Computed values

1. Cr(CO)6 on the hydroxylated (-111) facet of monoclinic-phase ZrO2 bearing 4.5 bridging OH nm⁻², coverage 0.75 per nm², intact: r²SCAN+rVV10 minimum O-Zr distance between adsorbate O and surface Zr 2.62 Å, largest change in Cr–C bond distance upon adsorption -0.025 Å